Calculated properties

zinc blende ZnO with Na on 4.17% of the cation sites and Al on 4.17% of the cation sites, stress-free, one quasi-random Zn44Na2Al2O48 cell | r2SCAN (remark: not checked against measurements) | lattice constant a: 4.558 Å
TiSi (titanium monosilicide) in Pnma, orthorhombic, Cd replacing Si (CdSi), Δμi ≤ 0 and vacancy E_f ≥ 0 as the only bounds on the rich limits, no limits from other compounds | RPBE on r2SCAN geometries (remark: not checked against measurements) | Cd impurity formation energy in the Ti-rich limit, referenced to bulk Cd: 1.14 eV | Cd impurity formation energy in the Si-rich limit, referenced to bulk Cd: 2.62 eV
hydrogen interstitial defect in a-In-Si-O, In/Si = 5/1, N = 155 atoms, sample 5, EF − E_CBM = 0, with respect to ½H2 | DD-PBE0 (remark: a learned potential made the glass; not checked against measurements) | lowest defect formation energy over all sites, charge state +1: -0.78 eV | E_form at the most stable site (q = -1, hydride only for q = -1): 0.85 eV | energy of formation at the most favourable site as a hydroxyl group with two neighbouring trapped electrons (charge -1): -0.42 eV
the reaction Al(CH3CH(CH2)CH3)3* → Al(CH3CH(CH2)CH3)2* + CH3CH(CH2)CH3* on Al-terminated NiAl(100) | RPBE//rev-vdW-DF2 (remark: this method puts whole depositions too far uphill) | energy change of the surface reaction, each species adsorbed on its own: -1.28 eV
monoclinic HfO2, space group P21/c, doped with lanthanum (6.25% of cation sites) and containing 1.56% compensating oxygen vacancies, εxx = εyy = +2% referred to the polar phase's (111) plane, this phase's own lowest-energy orientation, one SQS realization, Hf30La2O63 | r2SCAN (remark: not checked against measurements) | energy relative to the polar o-phase (Pca2_1) film: -6.9 meV per formula unit
cyclic surface species cyclo[CH2CH2CH2CH2CHCH] on the mixed silicon/titanium-terminated Ti5Si3(0001) face | rev-vdW-DF2 (remark: this method missed its lab check; the program warned about an electronic state) | binding energy to the surface (negative if bound): -1.89 eV | E_form using CH4 gas and H2 gas as references: 3.34 eV
O-site vacancy in amorphous quaternary In–Mg–Zn–O, In:Mg:Zn = 3:1:2, n = 11 electron-trap sites, EF = E_CBM | r2SCAN (remark: a learned potential made the glass; not checked against measurements) | sites stable in the +2 charge state, as a share of all sites: 91 % | sites stable in the 0 charge state, as a share of all sites: 9 %
free-standing slab model of the anatase (I41/amd) TiO2 (101) surface containing 6 cation layers, Mg-doped on Ti sites in a 2×1 cell, 1 Mg and 1 O vacancy per 39 Å² cell, bare, dopants in the outermost cation layer | one-shot HSE06 on r2SCAN+rVV10 orbitals and geometries (remark: not checked against measurements; one-shot gaps come out too wide in this compound; the k-mesh can miss a band edge) | electron affinity (E_vac − EC), near-dopant face: 3.72 eV | E_vac − E_CBM at the far surface: 4.24 eV | computed energy band gap (counting any surface states): 4.13 eV
a 4-atom Pt cluster on hydroxylated monoclinic HfO2(-111), with 2.3 terminal OH and 2.3 bridging OH per nm², lowest form found, unreacted with the surface | PBEsol (remark: the same calculation in r2SCAN+rVV10 missed its lab check) | energy released per atom when isolated adatoms aggregate into the cluster (positive if exothermic): 0.35 eV | reaction energy for cluster(N) → cluster(N−1) + isolated adatom, all adsorbed: 1.02 eV | formation energy per metal atom (reference: bulk metal): 1.90 eV
vapor-phase ligand metathesis of WH(O)Cl3 with AlH3 giving WH2(O)Cl2 and AlH2Cl | CCSD(T)//ωB97X-D3(BJ) (ωB97X-V for some structures) (remark: not checked against measurements; its basis overbinds saddles with such heavy atoms, so the barrier is probably too low) | activation enthalpy at 298 K relative to the separated reactants on the singlet surface: -10.3 kJ mol⁻¹
SiH3Cl* → SiH3* + Cl* on Ni/Si-terminated NiSi(111) with 8.6 preadsorbed CO per nm², in-plane cell area 1.16 nm² | rev-vdW-DF2 (remark: this method missed its lab check on clean surfaces' barriers; the barrier may be too high, as the path starts above the reactants' lowest state; the surface itself rearranges; the layer rearranges into a higher form than its reference, and a lower one may exist; the clean surface was searched harder than the layer) | ΔΔE_TS (covered − clean, each vs. gas phase): 1.52 eV
MoSi2 (molybdenum disilicide) in I4/mmm, tetragonal, cleavage fracture on a (001) plane decorated with As_Si substitutional defects, C11b structure with 2.44 As atoms per nm² (equivalently 1 per 4 2D primitive cells), neutral cell, separation between planes 1.33 Å apart, both cleavage faces terminated by Si | RPBE on rescaled r2SCAN geometries (remark: not checked against measurements) | change in relaxed cleavage energy per arsenic atom (energy of segregation from the crystal to the cleaved surface, negative means embrittlement): -1.63 eV | relative change in relaxed cleavage energy compared with the pristine crystal: -14.4 % | relaxed W_sep (total for the two surfaces): 3.72 J/m2
(NH2 + H)/AlN(10-10) (one Al-NH2 bond per top Al, one N-H bond per top N), C atom (in C2H3O2, which has no bond to the surface; bonded to 3 H and C) of reacted acetic acid (split into C2H3O2 (with no bond to the surface) and H (on N)), at a coverage of 1.08/nm² | r2SCAN+rVV10 (remark: other products may be lower) | length of the C–H bond: 1.09 Å | carbon–carbon bond length: 1.51 Å | z − z(top heavy atom of the adsorbate-free surface): 2.7 Å
gaseous Cu(OH)(iPr-amd), name: (N,N'-diisopropylacetamidinato)(hydroxo)copper | ωB97M-V//ωB97X-D3(BJ) | energy of the relaxed cation relative to the cation at the neutral geometry: -0.22 eV | energy of the relaxed, rearranged anion relative to the anion at the neutral geometry: -1.28 eV
adsorbate-free wurtzite-structure ZnO(10-10), ordered monolayer of the sulfonic acid C10H5F17O3S (R-SO3H → RSO3* + H*, R = 1H,1H,2H,2H-perfluorodecyl, H* on a surface anion) | r2SCAN+rVV10 on rev-vdW-DF2 geometries (remark: this kind of calculation missed its lab check) | molecular areal density of lowest energy per molecule (candidates 1.99, 2.39 and 2.98): 2.98 molecules/nm²
nitrided SiO2 on Si0.75Ge0.25(110) pseudomorphic to Si, Si atom (bonded to 1 O at 1.62 Å, 1 N at 1.75 Å and 2 Si at 2.30 to 2.39 Å; 1.8 Å from the defect's centre; 0.8 Å into the Si0.75Ge0.25 from the interface) at an N dangling bond (backed by two Si) (charge 0; spin moment 1 μB; 0.2 Å into the Si0.75Ge0.25 from the interface) in a stack | r2SCAN ΔSCF on HSE06 geometries (remark: atoms' shifts narrowly missed their lab check; one small model of the interface; the mean of any spin-split line; the defect has rebonded away from its first site; the frozen core made Si's shifts 12% too large in test molecules) | EB(Si 2p) − ⟨EB⟩(Si 2p inside defect-free Si0.75Ge0.25): 1.36 eV
loss of one Cl atom from adsorbed IrCl3 to the Ir(111) surface, leaving IrCl2* and Cl*, at a boron precoverage of 21.3 atoms per nm², in-plane cell area 1.03 nm² | r2SCAN+rVV10//rev-vdW-DF2 (remark: the same calculation in rev-vdW-DF2 missed its lab check on clean surfaces' barriers; the surface itself rearranges; it may split as it lands; the barrier may be too high, as the path starts above the reactants' lowest state; the saddle has no imaginary mode on a rigid slab; the search may have missed a lower arrangement of the layer) | energy barrier for the surface reaction from the adsorbed initial state: 0.41 eV
cristobalite-like germanium diselenide in I-42d, tetragonal, Be replacing Ge (BeGe) | DD-RSH-CAM | nearest-neighbor Be-Se distance (charge state 0): 2.11 Å | displacement of Be from the lattice site in charge state 0: 0.67 Å | nearest-neighbor Be-Se distance (charge state -2): 2.21 Å | displacement of Be from the lattice site in charge state -2: 0.00 Å
unmodified cobalt (0001), ordered monolayer of the sulfonic acid C6H6O3S (R-SO3H → RSO3* + ½ H2, R = phenyl) | optB88-vdW on rev-vdW-DF2 geometries (remark: not checked against measurements; a small difference, which magnifies errors) | reaction energy per additional molecule as coverage goes from 3.17 to 3.81 nm⁻² (negative if favourable): -1.9 eV | reaction energy per additional molecule as coverage goes from 3.81 to 4.76 nm⁻² (negative if favourable): -2.0 eV
SiH3Cl(a) → SiH2Cl(a) + H(a) on Si-terminated TaSi2(10-12) predosed to a coverage of 7.9 Br atoms/nm², in-plane cell area 1.53 nm² | RPBE//rev-vdW-DF2 (remark: the layer has a lower arrangement that the search missed; the surface itself rearranges; may include a further rebuilding of the surface; it binds differently on the clean surface) | ΔΔE_TS (covered − clean, each vs. gas phase): 2.11 eV
Pd atom inserted into amorphous Ni50Zr50, relaxed from the largest voids, site-averaged | RPBE on r2SCAN geometries (remark: the same calculation in r2SCAN missed its lab check; a learned potential made the glass; single hops understate the barrier to diffusion) | smallest single-jump activation barrier: 0.90 eV
bare cubic TaN(100), distorted, C atom (bonded to H and 2 C, and to Ta of the surface; C-C 1.47 to 1.57 Å, C-surface Ta 2.28 Å) of intact adsorbed MgCp2, coverage 0.65 per nm² | r2SCAN on r2SCAN+rVV10 geometries (remark: the thin slab distorts; the surface is metastable, as it has a lower form; partly dissociated, with a bond stretched by over 18%) | Bader atomic charge q(C) in the electronic ground state: -0.23 e | Bader charge of C with the core hole (hole charge included): -1.09 e | ΔN_Bader of the adsorbate (core-hole state minus ground state, overestimates charge transfer): 0.66
insertion reaction CuI + SiF2 → Cu(SiF2I) in the gas phase | transition-state theory with Eckart tunneling on PW6B95-D3(BJ)//ωB97X-D3(BJ) (remark: the same calculation in ωB97M-V missed its lab check on rates; in ωB97M-V at 300 °C it's limited by collisions, so only an upper bound; part of the path wasn't followed, so the barrier may be higher; overstated, as the saddle lies below the reactants; may be far slower at low pressure) | log10 of the bimolecular rate constant in cm³/(molecule·s) at 100 °C (high-pressure limit): -9.5 | log10 of the bimolecular rate constant in cm³/(molecule·s) at 200 °C (high-pressure limit): -9.4 | log10 of the bimolecular rate constant in cm³/(molecule·s) at 300 °C (high-pressure limit): -9.4 | log10 of the bimolecular rate constant in cm³/(molecule·s) at 400 °C (high-pressure limit): -9.4
surface reaction (CH3)3CNH2* → CH3C(CH2)(CH3)NH2* + H* over Ru(0001) at a chd coverage of 1.9 per nm², 1.59 nm² cell, chd: 1,3-cyclohexadiene | r2SCAN+rVV10//rev-vdW-DF2 (remark: the same calculation in rev-vdW-DF2 missed its lab check on clean surfaces' barriers; the clean surface's cell may differ in width) | ΔΔE_TS (covered − clean, each vs. gas phase): 0.53 eV